DFT results

When breakdown of CH₃NH₂ already adsorbed on Al/Co-terminated CoAl(110) into CH₃* and NH₂* is calculated with RPBE//rev-vdW-DF2, the Ea from the adsorbed reactant is 2.18 eV and the ETS − E(gas-phase reactant) is 1.69 eV. We ran optB88-vdW//rev-vdW-DF2 on loss of one H from SiH₃OC(CH₃)(CHC(CH₃)(O))* to form SiH₂OC(CH₃)(CHC(CH₃)(O))* and H* on cobalt (0001) (remark: the same calculation in rev-vdW-DF2 missed its lab check; a lower, chelated state may have been missed; the path may rise further; it probably has a faster way to split; only an estimate, as no saddle converged; further bonds break past the saddle) and found that its Ea from the adsorbed reactant is 0.30 eV. When breakdown of Ti(NH₂)Br₄ already adsorbed on N/Ti-terminated TiN(100) into TiBr₄* and NH₂* is calculated with rev-vdW-DF2 (remark: this method missed its lab check), the Ea from the adsorbed reactant is 1.10 eV. When the reaction PH3* → PH2* + H* on Rh(211) is calculated with optB88-vdW//rev-vdW-DF2 (remark: the same calculation in rev-vdW-DF2 missed its lab check; the saddle is mainly another motion than the bond's breaking), the Ea from the adsorbed reactant is 0.21 eV and the ETS − E(gas-phase reactant) is -1.51 eV. When the reaction Ni(CH2CHCH2)(Cp)* → Ni(CH2CHCH2)* + (Cp)* on Ni/Si-terminated NiSi(111) precovered with 13.0 Si per nm² (1.16 nm² cell) is calculated with r2SCAN+rVV10//rev-vdW-DF2 (remark: the same calculation in rev-vdW-DF2 missed its lab check on clean surfaces' barriers; DFT didn't follow the whole path), the Ea from the adsorbed reactant is 0.93 eV, the Ea of the reverse step, with the products adsorbed apart as the reference is 3.13 eV and the ETS − E(gas-phase reactant) is 0.33 eV. When CH₃N* → CH₃* + N* on Mo(321) is calculated with r2SCAN+rVV10//rev-vdW-DF2 (remark: the same calculation in rev-vdW-DF2 missed its lab check), the Ea from the adsorbed reactant is 1.61 eV. When the reaction cyclo[C(CHC)CHCHCHCH]* → CHCHCHC(CH)CHC* on Ru(0001) precovered with 3.9 O per nm² (simulation cell of 1.02 nm² in the surface plane) is calculated with optB88-vdW//rev-vdW-DF2 (remark: the same calculation in rev-vdW-DF2 missed its lab check on clean surfaces' barriers; the layer rearranges into a higher form than its reference, and a lower one may exist), the Ea from the adsorbed reactant is 1.21 eV and the reverse activation barrier from the adsorbed product is 0.51 eV. When the reaction Ta((CH3)3CN)(N(CH3)2)(NH)* → Ta((CH3)3CN)(N(CH3)2)* + NH* on N-terminated ε-TaN(10-11) is calculated with r2SCAN+rVV10//rev-vdW-DF2 (remark: the same calculation in rev-vdW-DF2 missed its lab check), the Ea from the adsorbed reactant is 1.10 eV. We ran r2SCAN+rVV10//rev-vdW-DF2 on the fragmentation of adsorbed RuH₂(PF₃)₄ into RuH₂(PF₃)₃ and PF₃ adspecies on Al-terminated RuAl(100) (remark: the same calculation in rev-vdW-DF2 missed its lab check; only an estimate, as no saddle converged) and found that its Ea from the adsorbed reactant is 0.40 eV and its ETS − E(gas-phase reactant) is -0.30 eV. We ran rev-vdW-DF2 on the reaction Ir(EtCp)(chd)* → Ir(chd)* + (EtCp)* on Ir(111) (chd: 1,3-cyclohexadiene) (remark: this method missed its lab check; DFT didn't follow the whole path; the saddle is mainly another motion than the bond's breaking) and found that its Ea from the adsorbed reactant is 0.42 eV and its ETS − E(gas-phase reactant) is -0.87 eV. We ran optB88-vdW//rev-vdW-DF2 on the reaction Ir(EtCp)(cod)* → Ir(cyclo[CCH2CH2CHCHCH2CH2CH])(EtCp)* + H* on Si-terminated IrSi(011) (axes b < a < c) (cod: 1,5-cyclooctadiene) (remark: the same calculation in rev-vdW-DF2 missed its lab check; the barrier may be too low, as DFT didn't follow the whole path; the barrier may be far too high, as the path may not begin at the reactant's lowest pose) and found that its Ea from the adsorbed reactant is 0.37 eV and its ETS − E(gas-phase reactant) is -1.13 eV. We ran RPBE//rev-vdW-DF2 on the dissociation of Al(N(CH₃)₂)F₂* into AlF₂* and N(CH₃)₂* on Al-terminated Al₃Ta(110) and found that its Ea from the adsorbed reactant is 1.06 eV and its ETS − E(gas-phase reactant) is -0.69 eV.